Computed values

Within r2SCAN, YZr2Co3Sb2Te in P3m1 is found to have a heat of formation of -0.7 eV/atom.
Within r2SCAN+rVV10, Li4CuAgSb2 in P-4m2 is found to have a heat of formation of -0.5 eV/atom.
Within r2SCAN, La4PtGa12 in Im-3m is found to have a heat of formation of -0.7 eV/atom.
BaTcO3 in Pm-3m was studied in HSE06, where its heat of formation equals -2.3 eV/atom.
V2WC3 in P6_3/mmc was studied in PBEsol, where its heat of formation equals -0.4 eV/atom.
Within r2SCAN, AgGaGeSiP4 in I-4 is found to have a heat of formation of -0.2 eV/atom.
Ag8TlSe in Cmcm was studied in r2SCAN+rVV10, where its heat of formation equals -0.1 eV/atom.
Within r2SCAN, W23Si44Bi8As2 in Pmmm is found to have a heat of formation of -0.2 eV/atom.
Nb6Bi in Cmcm (no spin) was studied in r2SCAN, where its heat of formation equals 0.0 eV/atom.
wurtzite cadmium selenide in P6_3mc was studied in HSEsol, where its heat of formation equals -0.7 eV/atom. When it is measured, the formation enthalpy is -147.7 kJ/mol (α, 298.15 K, second-law evaluation, Knudsen effusion vapour pressure).
Within r2SCAN, NiPd3O8 in R-3m is found to have a heat of formation of -0.5 eV/atom.
Within r2SCAN+rVV10, ZrTiTe4 in P2/m is found to have a heat of formation of -0.9 eV/atom.
Y6SbS6 in R-3 was studied in r2SCAN, where its heat of formation equals -2.2 eV/atom.
NaLi2Zr3Se4S2 in Fddd was studied in r2SCAN, where its heat of formation equals -1.5 eV/atom.
BaSiAt in I-4 was studied in r2SCAN, where its heat of formation equals -1.1 eV/atom.
LaThSc2Bi2Sb2 in R-3m was studied in r2SCAN, where its heat of formation equals -1.1 eV/atom.
LaNdO2Te in I4mm was studied in HSE06, where its heat of formation equals -3.1 eV/atom.
Ti7N6 in R-3 was studied in r2SCAN, where its heat of formation equals -1.9 eV/atom.
Within r2SCAN, SnMoO4 in Cmmm is found to have a heat of formation of -1.9 eV/atom.
Sc3Al4Se in P4/mmm was studied in r2SCAN, where its heat of formation equals -0.8 eV/atom.
Within PBEsol, Cu3Ga in I4/mmm is found to have a heat of formation of -0.1 eV/atom.
Within r2SCAN+rVV10, ZnAl2SiAs4 in I-4 is found to have a heat of formation of -0.4 eV/atom.
Zn2Pt2SnO8 in P-1 (spin-unpolarized) was studied in r2SCAN, where its heat of formation equals -1.2 eV/atom.
Within r2SCAN, CaMgAlCN in P3m1 is found to have a heat of formation of -0.6 eV/atom.